Compound; Symmetry; Theory; Remark; Result
ordered LaTa0.5Nb0.5O4; Cm; DFT (LDA); doubtful; directionally averaged hole effective mass (harmonic mean) 2.571 m_e
Sn2SSeTe2; C2; vdW-DF3-opt1; -; electron effective mass m* 0.08 m_e
Sr3SeTe2; P-3m1; PET-MAD-S 1.6 (machine-learned potential); -; "lowest q = 0 optical phonon frequency ν_opt (minus sign if imaginary) 65.59 cm⁻¹; κl,avg (300 K) 5.372 W m-1 K-1; κph(300 K) perpendicular to the c axis 5.250 W m-1 K-1; c-axis κ_lat at 300 K 5.615 W m-1 K-1; directionally averaged lattice thermal conductivity at 300 K without isotope scattering 5.508 W m-1 K-1"
KNa2H3; Immm; r2SCAN+D3(BJ); -; volume per atom 16.7 Å³/atom